Simulation summary

Q: What does r2SCAN+rVV10 give for orthorhombic TlInSiS4 [Pnma, orthorhombic]?
A: The distance to the next valence band is 0.00 eV.

Task: estimate the DFT-r2SCAN result for monoclinic Y2Pd3Al9 [C2/c, monoclinic].
Answer: states at the Fermi level 0.44 per eV per atom

Task: estimate the DFT-r2SCAN result for Y12Ni6Sb [Im-3].
Answer: net magnetic moment 0.1 μB/atom

Q: What does DFT-r2SCAN give for orthorhombic Sc2AuZn3 [Pmm2, orthorhombic]?
A: The states at the Fermi level per eV per atom of its element (Sc 3d) is 0.93, the states at the Fermi level per eV per atom of its element (Au 5d) is 0.065 and the states at the Fermi level per eV per atom of its element (Zn 3d) is 0.010.

Task: estimate the DFT-r2SCAN result for Rb3Mg2SnF9 [P-3m1].
Answer: hole mass (in the ab plane) 3.4 m_e

Task: estimate the r2SCAN+rVV10 result for orthorhombic Cs2InAs [Amm2, orthorhombic].
Answer: computed band gap 0.4 eV

Q: What does DFT-r2SCAN give for TiNbZnSn [Pmmm]?
A: The elastic constant (C44) is 95.4 GPa, the elastic constant (C55) is 101 GPa and the elastic constant (C66) is 101 GPa.

Task: estimate the DFT-r2SCAN result for Sr(PF6)F [P-1].
Answer: r2SCAN gap without the coupling 7.80 eV

Task: estimate the r2SCAN+rVV10 result for monoclinic K2PbThTe4 [P2/m, monoclinic].
Answer: energy above hull 3 meV/atom, cohesive energy 3.89 eV/atom, density 5.68 g/cm³ and formation energy with spin-orbit coupling -1.194 eV/atom

Q: What does r2SCAN+rVV10 shifted to the HSE06 gap give for KAgTeBr6 [P312]?
A: The refractive index at 589 nm (across c) is 2.34 and the refractive index at 589 nm (along c) is 2.24.

Q: What does DFT-r2SCAN give for hexagonal CaLaPd6 [P-6m2, hexagonal]?
A: The mean interband ε2 from 800 to 2500 nm is 25.

Q: What does DFT-r2SCAN give for monoclinic Ir4Sn3Si [Pm, monoclinic]?
A: The mean Bader charge (Ir) is -0.95 e, the mean Bader charge (Sn) is 0.90 e and the mean Bader charge (Si) is 1.09 e.